Calculated properties

Formula	Symmetry	Case	Theory	Remark	Result
amorphous GaZnO_x (Ga/Zn = 5/1)	-	Ga atom (bonded to 5 O at 1.87 to 2.04 Å) (the higher in coupling of 2 such), defect-free, melt-quenched sample 7	LAK on r2SCAN geometries	such values missed their lab check; a learned potential made the glass	C_Q (e²qQ/h) of ⁷¹Ga 7.6 MHz
zincblende GaAs	#216	Rh substitutional on Ga (RhGa), global-minimum configuration found for each charge state	DFT (r2SCAN)	the spin is unsure	lowest eigenvalue of the elastic dipole tensor in charge state 0 (positive for lattice expansion) -4.5 eV; intermediate eigenvalue of the elastic dipole tensor in charge state 0 (positive for lattice expansion) 0.7 eV; largest principal value of the elastic dipole tensor in charge state 0 (positive for lattice expansion) 0.7 eV
amorphous In-Zn oxide (In:Zn = 1:2)	-	O atom (of a hydroxyl; neighbours Zn at 1.88 Å (which has 4 O), In at 2.13 Å (5 O); H at 1.016 Å; 1.02 Å from the defect) at interstitial H (charge +1; as a hydroxyl; nearest metals Zn at 2.3 Å, In at 2.7 Å, Zn at 2.8 Å, In at 2.9 Å and Zn at 3.0 Å)	HSE06 on r2SCAN geometries	such values missed their lab check; a learned potential made the glass; includes a lasting rearrangement of the glass; the sign means little, as η is near 1	¹⁷O quadrupolar coupling constant C_Q -4.19 MHz; η (EFG) 0.93
AlH(CH3)2 adsorbed on Al-terminated γ-TiAl(110) precovered with 17.5 Al per nm²	-	1.37 nm² cell	rev-vdW-DF2	this method missed its lab check on clean surfaces; an adsorbed state may be short-lived	surface binding energy of the adsorbate, Eb (negative if bound) -1.40 eV; E_ads − E_ads(clean surface), positive if weaker 0.19 eV
CaAu2	#74	orientation-averaged, single crystal, diffuse surface scattering (p = 0)	r2SCAN + SOC + a Boltzmann size-effect model	not checked against measurements; its bulk resistivity comes from a calculation that missed its lab check	electrical resistivity at T = 295 K for a square cross-section interconnect line with 5 nm width 48.8 micro-ohm cm; electrical resistivity at T = 295 K for a square cross-section interconnect line with 10 nm width 31.1 micro-ohm cm; electrical resistivity at T = 295 K for a square cross-section interconnect line with 20 nm width 22.2 micro-ohm cm; electrical resistivity at T = 295 K for a square cross-section interconnect line with 50 nm width 17.0 micro-ohm cm
vacant N site near the interface of SiO2 on both polar faces of GaN	-	interface 2: N-polar GaN(000-1) against SiO2, site 0.7 Å into GaN with 3 Ga and 1 Si neighbours	DFT (r2SCAN)	one site in one model; a metastable level in HSE06; the defect moves or rebonds away from this site; includes a wider rearrangement of the stack; the same calculation in HSE06 missed its lab check	thermodynamic charge-state transition energy (+3/+2) from the valence band top of GaN 1.60 eV
dissociation of adsorbed CH3CH(CH3)OH into adsorbed CH3CH(CH3)O and H on Cl-precovered Rh(111) (6.0 Cl atoms per nm²)	-	A = 1.01 nm²	RPBE//rev-vdW-DF2	any barrier to entering the layer is left out	transition-state energy referenced to the vapor-phase reactant 1.48 eV
alpha-GaN	-	Fe–Ge defect pair (FeGa–GeGa), net magnetization 5 μB (q = +1), 4 μB (q = 0)	hybrid DFT (HSE06)	-	configuration coordinate displacement ΔQ for the +1/0 transition 0.92 amu^½ Å; largest atomic displacement between the +1 and 0 charge states 0.09 Å
hexagonal wurtzite ZnO(0001) surface hydroxylated with 5.6 bridge-bonded OH per nm²	-	reaction OH* + NH3 → NH2* + H2O (surface group's replacement), surface supercell of 1.08 nm²	r2SCAN+rVV10	the polar slab has an unscreened field	TS distance between the H and O atoms that become bonded 1.14 Å; TS distance between the Zn and N atoms that become bonded 1.97 Å; TS bond length of the N–H bond that is cleaved 1.40 Å; TS bond length r(Zn–O), shortest of 3 bonds broken in the reaction 1.98 Å; TS bond length r(Zn–O), longest of 3 bonds broken in the reaction 3.75 Å; lower bound on the imaginary frequency of the transition state 193 cm-1
GaSb	F-43m	Zn on Ga's site at the Sb core of the 30° Shockley partial, Burgers vector 1/6⟨112⟩, line along ⟨110⟩, glide plane (111), core structure: glide set, with its core atoms paired along the line, one defect per 17.3 Å of line	HSE06 on r2SCAN geometries	the same calculation in r2SCAN missed its lab check in Si; includes the potential of a charged line, which depends on the cell; an electronic state is unsure	Eb to the dislocation (Eb > 0 attractive), EF − E_VBM = 0.1 eV 0.29 eV; Eb to the dislocation (Eb > 0 attractive), EF − E_VBM = 0.65 eV 0.29 eV
amorphous InGaO_x (In/Ga = 1/5)	-	Ga atom (bonded to 4 O and 1 H; to 4 O without the defect; 1.81 Å from the defect) at an O vacancy holding two H (charge +2; as one H on metal and a hydroxyl; the missing O was bonded to 1 In and 2 Ga; nearest metals Ga at 1.8 Å, Ga at 1.9 Å, In at 2.3 Å, Ga at 3.1 Å and Ga at 3.3 Å)	DFT (r2SCAN)	not checked against measurements; a learned potential made the glass; without the cell's charged background, about 0.2 eV higher per unit of positive charge; with the core hole its sign may differ	initial-state Ga 1s core-level shift (CLS) from the mean Ga binding energy in the defect-free film 0.42 eV; Ga 1s BE shift (initial state only, same atom, defective minus pristine) 0.65 eV
rutile GeO2 (P42/mnm) with Mo on 4.17% of the Ge sites (1.5×10²¹ cm⁻³)	-	periodic array of neutral dopants, at the undoped r2SCAN lattice, no spin-orbit coupling	TASK on r2SCAN geometries	not checked against measurements	mean energy of the 2nd-lowest spin-minority Mo d-like level in the CB above the VB edge 4.74 eV; E_bottom of the second-lowest minority-spin Mo d level in the CB measured from the VBM 4.68 eV; top of the second-lowest minority-spin d level of Mo in the conduction band relative to EV 4.81 eV; filling fraction of the second-lowest Mo d level in the conduction band for the minority spin 0.0 %; Mo character of the second-lowest minority-spin Mo-d level in the CB 73 %
N_O with added F near the a-HfO2/a-In2O3 interface	-	5.5 Å into the a-In2O3 from interface 1	TASK	one site in one model; one charge is only metastable; the glass itself may hold the carrier; includes a wider rearrangement of the stack; an unsure charge correction; the same calculation in HSE06 missed its lab check	(+4/+3) charge transition level above the VBM of amorphous In2O3 2.48 eV
SiH2I2* dissociation into SiH2I* and I* on Si-terminated NiSi2(111) with 8.7 preadsorbed Cl atoms per nm²	-	A = 1.15 nm²	RPBE//rev-vdW-DF2	the surface itself rearranges; the layer rearranges into a higher form than its reference, and a lower one may exist; an adsorbed state may be short-lived; the barrier may be too high, as the path starts above the reactants' lowest state	activation energy of the reverse reaction from the separately adsorbed products 0.97 eV
dissociation of adsorbed MoO2I2 into adsorbed MoO2I and I on B-precovered Mo(321) (16.2 B atoms per nm²)	-	A = 1.11 nm²	RPBE//rev-vdW-DF2	the search may have missed a lower arrangement of the layer; no saddle was found on the path; the top lies below the separated reactants or products	E_max(proposed path) − E(gas-phase reactant) -1.82 eV; shift in the gas-referenced energy maximum of the proposed path relative to the clean surface 2.84 eV
1 Zr_Mg + 1 V_Mg in 16-formula-unit rock-salt MgO	-	most stable ordering found, relaxed to zero stress, space group I4/mmm, pc axes ordered a ≤ b ≤ c, single domain at 0 K, clamped lattice	DFT (LDA)	not checked against measurements; r2SCAN+rVV10 misses the rise in permittivity seen in real (Be,Mg)O films	large-signal permittivity along c over ±1 MV/cm 11.4; induced polarisation along the c axis at 1 MV/cm 0.92 μC cm⁻²; energy-storage density W at E = 1 MV/cm (E ∥ c) 0.46 J/cm³
OH⁻-driven Si-O bond-breaking step of Si(CH3)2-O within the low-k organosilicate model ring Si(CH3)2O(SiH2O), in water	-	3 more waters included explicitly, 1 mol dm⁻³ etchant, proceeds directly with no adduct	DLPNO-CCSD(T)/CBS//B3LYP-D4 plus ωB97M-V/SMD solvation	this method missed its lab check; the change with temperature is unreliable	log10 k (Eyring, per bond, k in s⁻¹, 80 °C, 1 M etchant) 5.5
Co(Me-amd)2 adsorbed on Si-terminated CoSi2(111) precovered with 6.1 I per nm²	-	1.49 nm² cell, Me-amd: N,N'-dimethylacetamidinate	r2SCAN+rVV10//rev-vdW-DF2	the same calculation in rev-vdW-DF2 missed its lab check on clean surfaces; an adsorbed state may be short-lived; the search may have missed a lower arrangement of the layer; may be bound too weakly, as this method favours another spin; it binds differently on the clean surface	E_ads − E_ads(clean surface), positive if weaker 2.91 eV
Ti_Hf defect in a Mo(110)/monoclinic HfO2(010)/Mo(110) capacitor (O excess of 5.6 nm⁻²)	-	interface #2, 10.5 Å from the electrode's outermost atomic layer, in the monoclinic phase of HfO2, CN = 7 (O), 9.4×10¹³/cm²	DFT (r2SCAN)	one site in one model; a level is partly filled, so the charge isn't a whole one	defect-induced gain in Bader electrons of the electrode -0.15; charge state of the Ti atom by Bader charge partitioning 2.24 e
amorphous In-Ga-Zn oxide (In:Ga:Zn = 2:1:3)	-	In atom (bonded to 6 O at 2.09 to 2.52 Å), defect-free, quenched sample 3	LAK on r2SCAN geometries	such values missed their lab check, which had only other elements; a learned potential made the glass	nuclear quadrupole interaction constant C_Q(¹¹⁵In) 210 MHz
β-Si3N4(0001) with 6.0 NH2/nm² and 6.0 NH/nm²	-	band of the torsion of CH3 bonded to N (mixed with the rock of CH3 bonded to N; the higher in wavenumber of 2 such; 2 modes per cell) at the reacting site after the step N-H* + HfCp(NMe2)3 → N-Hf(C5H5)(NMe2)2* + HNMe2, simulation cell of 1.5 nm²	r2SCAN+rVV10	not checked against measurements; the product may have lower forms; less sure, as it couples to atoms that were held	IR intensity per cell with the field normal to the surface 12 km/mol
TaAs	#109	freestanding 1.62-nm-diameter nanowire oriented along the [110] direction, Ta29As29 per period, 58 atoms in total	DFT (r2SCAN)	partly reconstructed from the ideal cut; a lower structure may have been missed	average bond length change upon relaxation from the ideal cut 3.8 %; greatest width of the nanowire between atomic centres 16.5 Å
CH3-covered Ir(100)	-	A = 1.19 nm²	r2SCAN+rVV10//rev-vdW-DF2	at best metastable in rev-vdW-DF2; a forced packing, past saturation; lies above a mixture of thinner and denser layers in rev-vdW-DF2	mean adsorption energy per adsorbate at 12.6 per nm² (negative values mean binding) -1.42 eV
α-PdCl2(110)	-	reaction Pd* + Cl* + HBr(g) → PdBr* + HCl(g) at a top Pd atom (originally bonded to 4 Cl), 1.55 nm² cell	r2SCAN+rVV10	not checked against measurements	ΔE of ligand uptake -0.28 eV
non-crystalline In–Ga–Zn oxide with [In]:[Ga]:[Zn] = 2:3:1	-	Ga atom (bonded to 5 O; to 4 O without the defect; 3.88 Å from the defect) at an O vacancy with one H 3.9 Å away (charge -1; as H on metal; the missing O was bonded to 1 In, 2 Ga and 1 Zn; the metals nearest to the vacant site are Zn at 1.5 Å, Ga at 1.8 Å, Ga at 2.1 Å, Zn at 2.6 Å and In at 3.6 Å)	LAK on r2SCAN geometries	such values missed their lab check; a learned potential made the glass; metals trap two of the electrons, and in HSE06 such forms are almost never as stable as charge +1	C_Q (e²qQ/h) of ⁷¹Ga -12.1 MHz
α-cristobalite SiO2(101) with 4.9 single silanols per nm²	-	C atom (in a molecule with no bond to the surface; bonded to 2 H, O and C; one of 3 alike) of intact adsorbed Sb(OEt)3, coverage 0.61 per nm²	PBEsol ΔSCF on r2SCAN+rVV10 geometries	not checked against measurements; less sure, as electrons probably drifted into a level that the hole pulls down	core-level C 1s binding-energy shift (relative to C bonded to 2 H, O and C in gaseous Sb(OEt)3) 0.16 eV
single Sr atom on suspended single-layer InSe with one V_Se in the top face	-	landing site when arriving from above	r2SCAN+rVV10	-	Bader charge of Sr 1.48 e; m_Hirshfeld(Sr) 0.00 Bohr magnetons; total magnetization 0.0 Bohr magnetons; shortest Sr–Se distance d_min 2.97 Å; shortest Sr–In distance d_min 3.31 Å
CdTe (space group F-43m) doped with 4.5×10²⁰ cm⁻³ Sb occupying 3.12% of the Te sublattice	-	periodic dopant array, charge state q = 0, cell fixed to the undoped r2SCAN+rVV10 lattice, no SOC	HSE06 on r2SCAN geometries	not checked against measurements	hole–dopant coupling strength (RMS matrix element × cell volume, Δk = 0.48 Å⁻¹, 0.18 eV from the VBM) 160 eV Å³
Zn2SnO4 (P4122) with W on 12.5% of the Sn sites (1.5×10²¹ cm⁻³)	-	periodic array of neutral dopants, at the undoped r2SCAN lattice, no spin-orbit coupling	TASK on r2SCAN geometries	not checked against measurements	doping-induced shift of the lowest sublevel of the split conduction band edge (majority spin) -0.190 eV; percentage spectral weight in the lowest-lying majority-spin level of the split conduction band bottom 7 %; change in energy on doping of the second-lowest component of the split majority-spin conduction band edge 0.130 eV; majority-spin weight of the second-lowest level split from the CBM 89 %
monoclinic HfO2	#14	Si–Si defect pair (SiHf–SiHf), charge +1, spin 1/2, about C1 symmetry, nucleus: O with 3 Hf at 2.02 to 2.17 Å, 4.8 Å from the atom with the most spin	r2SCAN on HSE06 geometries	in a test radical the isotropic part was over 25% off the all-electron value	a_iso(¹⁷O) -5.69 MHz; ¹⁷O anisotropic hfi parameter (A∥ − a)/2 -4.48 MHz
pristine (110) facet of AlAs	-	reaction Be (adatom) + Al (top layer) → Be (top layer) + Al (adatom) (incorporation of an adatom), simulation cell of area 1.36 nm²	r2SCAN+rVV10	charges from the smooth valence density	Bader charge of the Be atom (as an adatom) 0.35 e; Bader charge of the Be atom (in the top layer) 1.55 e
3-atom Zn cluster on Ru(0001) covered by a full monolayer of H in fcc hollow sites	-	energetically preferred flat adsorption geometry	r2SCAN+rVV10	-	shortest Zn-Zn internuclear distance in the cluster 2.50 Å; d_min to surface H 2.00 Å; cluster net charge from Bader analysis 1.04 e; sum of the Hirshfeld spin moments of the cluster atoms 0.0 Bohr magnetons; energy to detach the cluster from the support with its shape held frozen (positive if bound) 3.17 eV